SrCoF₆ in #12 was studied in r²SCAN+U, where its mean net atomic charge of Sr from Bader analysis equals 1.78 e, its mean net atomic charge of Co from Bader analysis equals 2.01 e and its mean net atomic charge of F from Bader analysis equals -0.63 e.